Calculated properties

With rSCAN, we obtain for the (110) surface of LiAg2Ge (space group Fm-3m) (11.4 Å film) a calculated band gap of 0.00 eV.
Calculations on B2 KCl (space group Pm$\bar{3}$m, No. 221) with HSE06@PBE yield a calculated band gap of 6.13 eV. Experiment gives KCl (Fm-3m) a band gap of 8.69 eV.
Calculations on the (0001) h-BN-type MgO surface (8.5 Å thin film) with DFT-r2SCAN yield a calculated band gap of 3.92 eV. As measured, bulk MgO (Fm-3m) has a band gap of 7.6 eV.
With PBE0@PBE, we obtain for a (10$\bar{1}$0) slab of In1 N1 (~12 Å thick, outermost In replaced by Ga) a calculated band gap of 1.47 eV.
Calculations on a nanosheet of Cl5 I1 Mg3 (space group P31m, No. 157) (1 ML) with r2SCAN+D3(BJ) yield a calculated band gap of 5.86 eV.
With optB86b-vdW, we obtain for Ag2 Bi1 Na1 Te4 (space group Fmm2, No. 42) a calculated band gap of 0.00 eV.
Calculations on a (001) slab of Sr1 Te1 (~13 Å thick, outermost Sr replaced by Sn) with LAK yield a calculated band gap of 0.90 eV.
Calculations on Al4 Ga2 In2 Se5 Te3 (space group Pm, No. 6) with r2SCAN+D3(BJ) yield a calculated band gap of 1.24 eV.